DFT results

| Compound | Space group | System | Functional | Formation energy [eV] |
|---|---|---|---|---|
| Sc2Cu2O5 | Pna21, #33 | neutral point defect Vac_O, O-rich regime | DFT-r2SCAN | 3.09 |
| SiO2 | Ibam, #72 | neutral point defect Vac_O, O-rich regime | DFT-r2SCAN | 5.61 |
| WCu2Te4 | I-43m, #217 | neutral point defect Vac_Cu, Cu-rich regime | DFT-r2SCAN | 1.11 |
| Ti4CrN5 | I4/mmm, #139 | neutral point defect Vac_N, N-rich regime | DFT-r2SCAN | 2.43 |
| La2WN3 | Immm | neutral N vacancy, N-rich | DFT-r2SCAN | 2.63 |
| SrLi4Si2S2 | P-3m1, #164 | neutral point defect Vac_S, S-rich regime | DFT-r2SCAN | 5.24 |
| VMg2S3 | P-3m1, #164 | neutral point defect Va_V, V-rich regime | r²SCAN+rVV10 | 1.24 |
| Hf3AuGa | Pmn21 | neutral Ga vacancy, Ga-rich | DFT-r2SCAN | 2.73 |